Simulation summary

PtAuB2 (F222) / r²SCAN (remark: doubtful) / extinction coefficient at 589 nm: 1.999
MnP-type vanadium monosulfide / GGA-PBEsol (remark: doubtful: two programs disagree under PBEsol) / extinction coefficient at 589 nm: 3.285